DFT results

- WTi2Si6 (#21): r2SCAN reflectance dip wavelength 630 nm, minimum reflectance of the dip 43 %
- stannite CdCu2SiTe4 (#121): r2SCAN + spin-orbit coupling energy separation between the VBM and the split-off band 0.50 eV, magnitude of the valence-band spin splitting 2 meV, linear spin-splitting coefficient for holes 0.16 eV Å, conduction-band spin splitting 27 meV, spin-splitting parameter α of the conduction band 0.61 eV Å
- Rb5RuO4F2 (Amm2): HSE06 maximum absolute local magnetic moment on Ru (atomic-sphere integration) 0.47 Bohr magnetons
- GaRh2LaSb (#129): r2SCAN N(E_F) with SOC 0.86 per eV per atom
- Ni2CoTi6 (#38): r2SCAN absolute value of the nuclear quadrupole coupling constant of nickel 9.14 MHz, max. NQR freq. (Ni) 4.60 MHz
- Pu2RbBr6 (#162): r2SCAN+U volume magnetization μ_0M 0.34 T
- AuPt2Mn (#139): r2SCAN reflectance dip wavelength 630 nm, minimum reflectance of the dip 59 %
- Tl2CdNp3O12 (C2/m): r2SCAN+U volume magnetization μ_0M 0.035 T
- K3Y(BO3)2 (P-3m1): HSE06 calculated lowest direct bandgap 4.60 eV, calculated electronic band gap E_g with SOC included 4.60 eV
- simple hexagonal graphite (carbon): r2SCAN+rVV10 EFG V_zz (C) 2.50 ×10²¹ V/m², asymmetry parameter of the electric field gradient at C 0.00
- FrSnP (P63mc): r2SCAN+rVV10 hole effective mass in the ab plane 0.94 m0, m_h* along c 0.14 m0
- Mo2TaTe6 (#12): r2SCAN+rVV10 Drude plasma energy ħΩ_p 0.95 eV, rms Fermi velocity ⟨v_F²⟩^(1/2) 2.04 ×10⁵ m/s, resistivity–mean free path product (ρλ) 118 ×10⁻¹⁶ Ω m², minimum plasma energy ħω_p 0.60 eV, maximum plasma frequency 1.16 eV, product of resistivity and electron mean free path along the most favourable axis 82.1 ×10⁻¹⁶ Ω m²